Computed values

Compound & Space group & System & Functional & Result \\
\hline
Mn2Fe9Co & P-6m2 & -3% uniaxial strain along [0001] & PBEsol & lattice parameter along the a axis 2.450 Å; lattice parameter c 22.46 Å; density ρ 9.549 g cm⁻³; nearest-neighbor distance averaged over all atoms 2.339 Å; shortest Mn–neighbor distance in the first coordination shell 2.348 Å; longest center-to-vertex distance in the Mn coordination polyhedron 2.450 Å \\
TaAu2Cu & P4/mmm & - & r2SCAN & lattice parameter along the a axis 2.937 Å; lattice parameter c 7.379 Å; density ρ 16.65 g cm⁻³; nearest-neighbor distance averaged over all atoms 2.734 Å \\